{"compound": "HI* dissociation into H* and I* on CH2CHCHCH2-covered Ru(0001) (CH2CHCHCH2 coverage 2.0 nm⁻²)", "system": "1.02 nm² cell", "method": "optB88-vdW//rev-vdW-DF2", "remark": "the same calculation in rev-vdW-DF2 missed its lab check on clean surfaces' barriers", "transition-state energy relative to the adsorbed reactant [eV]": 0.18, "ETS − E(separately adsorbed products) [eV]": 2.60}
{"compound": "Si2H6(ads) → SiH3SiH2(ads) + H(ads) over Cp-precovered (1.9 per nm²) Ni/Si-terminated NiSi(111)", "system": "1.54 nm² cell", "method": "RPBE//rev-vdW-DF2", "remark": "getting through the layer probably has a higher barrier; the reactant is unbound in this method, so this means little", "transition-state energy relative to the adsorbed reactant [eV]": 0.19}
{"compound": "(CH3)2NNH2* → CH3N(CH2)NH2* + H* on Mo(110) precovered with 2.7 CH2CHCH2/nm²", "system": "1.12 nm² cell", "method": "optB88-vdW//rev-vdW-DF2", "remark": "the same calculation in rev-vdW-DF2 missed its lab check on clean surfaces' barriers", "transition-state energy relative to the adsorbed reactant [eV]": 0.49, "TS energy shift, covered minus clean surface, gas-referenced [eV]": 0.63}
{"compound": "Ni–ring bond cleavage on Al-terminated Ni2Al3(10-11) (Ni(cyclo[CCHCHCHCH])(CH2CHCH2)* → Ni(CH2CHCH2)* + cyclo[CCHCHCHCH]*)", "method": "rev-vdW-DF2", "remark": "this method missed its lab check; an adsorbate's ring lies on the surface, and has nearly left its metal", "transition-state energy relative to the adsorbed reactant [eV]": 0.42}